First-principles data

| Crystal | Case | Theory | Remark | Result |
|---|---|---|---|---|
| amorphous In-Zn-O with In:Zn = 5:1 | Zn atom (bonded to 3 O; to 4 O without the defect; 2.30 Å from the defect) at interstitial H (charge -1; as a hydroxyl; nearest metals Zn at 2.3 Å, Zn at 2.6 Å, In at 2.7 Å, In at 2.7 Å and In at 3.0 Å) | LAK on r²SCAN geometries | such values missed their lab check; a learned potential made the glass; it may ionize in a larger cell; metals trap two of the electrons, and in HSE06 such forms are almost never as stable as charge +1; includes a lasting rearrangement of the glass | quadrupole coupling C_Q of ⁶⁷Zn 23.1 MHz |
| amorphous In-Zn-O with In:Zn = 1:5 | Zn atom (neighbours O at 1.94, 1.95 and 2.02 Å; H at 1.77 Å; nearest metal Zn at 2.70 Å; 1.77 Å from the defect) at an O vacancy holding one H (charge +1; as H on metal; the missing O was bonded to 4 Zn; nearest metals Zn at 1.9 Å, Zn at 1.9 Å, Zn at 2.1 Å, Zn at 2.6 Å and Zn at 3.2 Å) | HSE06 on r²SCAN geometries | such values missed their lab check; a learned potential made the glass | quadrupole coupling C_Q of ⁶⁷Zn 20.3 MHz; field-gradient asymmetry η 0.04 |
| amorphous Ga-Zn-O with Ga:Zn = 1:5 | Zn atom (bonded to 4 O at 1.91 to 2.02 Å), quenched, defect-free, sample ID 6 | r²SCAN | such values missed their lab check; a learned potential made the glass | quadrupole coupling C_Q of ⁶⁷Zn -13.2 MHz; field-gradient asymmetry η 0.56 |
| amorphous In-Ga-Zn-O (In:Ga:Zn = 2:1:2) | Zn atom (bonded to 4 O; 3.81 Å from the defect) at interstitial H (charge -1; as a hydroxyl; nearest metals Zn at 2.6 Å, In at 2.6 Å, In at 2.9 Å, In at 2.9 Å and In at 3.0 Å) | LAK on r²SCAN geometries | such values missed their lab check; a learned potential made the glass; it may ionize in a larger cell; metals trap two of the electrons, and in HSE06 such forms are almost never as stable as charge +1 | quadrupole coupling C_Q of ⁶⁷Zn -23.5 MHz |